Relaxed structures from a DFT study of the reaction Ni(CH2CHCH2)(Cp)* → Ni(CH2CHCH2)* + (Cp)* on Ni-terminated δ-Ni2Si(100) (axes b < a < c) precovered with 7.6 H per nm²

They can include metastable forms and reference structures, such as a clean host or a free molecule. Learned potentials proposed many of the starting structures, and made any amorphous part.

A slab (H8Ni48Si24), relaxed in rev-vdW-DF2 with the first 32 atoms held:
80
Lattice="10.2355 0 0 -0.551 10.2207 0 0 0 22.5" pbc="T T F"
Ni 0.311 1.679 6
Ni 7.85 4.234 6
Ni 5.154 6.789 6
Ni 2.457 9.344 6
Ni 4.737 0.949 6.646
Ni 2.041 3.504 6.646
Ni 9.58 6.059 6.646
Ni 6.883 8.614 6.646
Si 9.008 0.055 6.872
Si 6.311 2.61 6.872
Si 3.615 5.165 6.872
Si 0.918 7.72 6.872
Si 2.542 1.332 7.232
Si -0.155 3.887 7.232
Si 7.384 6.443 7.232
Si 4.687 8.998 7.232
Ni 8.507 2.226 7.459
Ni 5.81 4.782 7.459
Ni 3.114 7.337 7.459
Ni 0.417 9.892 7.459
Ni 6.777 0.401 8.104
Ni 4.081 2.956 8.104
Ni 1.384 5.511 8.104
Ni 8.923 8.067 8.104
Ni 0.762 2.154 8.508
Ni 8.3 4.709 8.508
Ni 5.604 7.264 8.508
Ni 2.907 9.819 8.508
Ni 9.268 0.329 9.154
Ni 6.571 2.884 9.154
Ni 3.874 5.439 9.154
Ni 1.178 7.994 9.154
Si 2.279 3.75 9.224
Si 5.008 1.216 9.408
Si 9.833 6.337 9.395
Si 7.143 8.899 9.367
Si 3.356 7.6 9.73
Si 8.736 2.481 9.777
Si 6.058 5.033 9.768
Si 0.662 10.129 9.775
Ni 7.63 6.712 9.94
Ni 2.796 1.556 9.966
Ni 0.064 4.153 9.963
Ni 4.939 9.263 9.961
Ni 9.35 8.553 10.549
Ni 7.228 0.886 10.568
Ni 4.546 3.354 10.551
Ni 1.79 6.011 10.564
Ni 0.346 1.705 10.968
Ni 7.89 4.304 11.023
Ni 5.13 6.828 11.036
Ni 2.52 9.3 11.044
Ni 1.996 3.462 11.403
Ni 6.849 8.591 11.606
Ni 4.653 0.967 11.699
Ni 9.639 5.984 11.688
Si 3.629 5.163 11.831
Si 0.898 7.685 12.112
Si 6.258 2.572 12.206
Ni 5.793 4.752 12.246
Si 7.34 6.428 12.238
Si 2.453 1.339 12.314
Ni 8.505 2.208 12.265
Si 4.652 8.921 12.263
Ni 0.379 9.876 12.26
Si 8.372 10.195 12.257
Si -0.091 3.832 12.36
Ni 3.066 7.276 12.48
Ni 6.703 0.383 12.924
Ni 8.913 7.99 12.899
Ni 3.839 3.112 12.959
Ni 1.679 5.252 13.035
H 5.137 0.243 13.272
H 8.95 6.424 13.255
H 1.562 0.414 13.492
H 9.263 2.871 13.49
H 2.884 4.258 13.71
H 2.993 2.046 13.784
H 2.336 6.578 13.799
H 0.545 4.444 13.852
